monoclinic CrAlLa3S7 (P2_1, no. 4)
functional: r²SCAN
rms displacement at 298 K (Cr, a): 0.101 Å
rms displacement at 298 K (Cr, b): 0.102 Å
rms displacement at 298 K (Cr, c): 0.094 Å
rms displacement at 298 K (S, a): 0.095 Å
rms displacement at 298 K (S, b): 0.103 Å
rms displacement at 298 K (S, c): 0.094 Å

SrNiF6 (R-3m), electrons
functional: r²SCAN+U + spin-orbit coupling
Seebeck coefficient at 300 K (doping 1e+18 per cm³): -837 μV/K
Seebeck coefficient at 300 K (doping 1e+19 per cm³): -638 μV/K
Seebeck coefficient at 300 K (doping 1e+20 per cm³): -440 μV/K
Seebeck coefficient at 300 K (doping 1e+21 per cm³): -242 μV/K

orthorhombic cadmium diarsenide (CdAs2) (Pna2_1, no. 33), at 300 K
functional: r²SCAN+rVV10
lattice thermal conductivity (a): 4.6 W/(m K)
lattice thermal conductivity (b): 4.2 W/(m K)
lattice thermal conductivity (c): 4.7 W/(m K)

rhombohedral HgMgTe2 (R3m, no. 160)
functional: r²SCAN+rVV10 and r²SCAN
remark: signs depend on the cell's orientation
piezoelectric strain coefficient (d15): -2.6 pC/N
piezoelectric strain coefficient (d22): 4.1 pC/N
piezoelectric strain coefficient (d31): 2.5 pC/N
piezoelectric strain coefficient (d33): -5.5 pC/N